formula & space group & functional & energy spacing of the two uppermost valence bands [eV] \\
\hline
RbCdScSe$_3$ & P2$_1$/m & r2SCAN+rVV10 & 0.00 \\
TbErW$_2$N$_6$ & C2/c & r²SCAN & 0.13 \\